First-principles data

compound; space group; method; remark; ΔE_mix vs. F-43m ZnTe and F-43m ZnSe [meV per atom]
ordered ZnTe₀.₂₅Se₀.₇₅; P-43m, No. 215; LDA; doubtful: it includes the strain energy of another functional's geometry; 18.61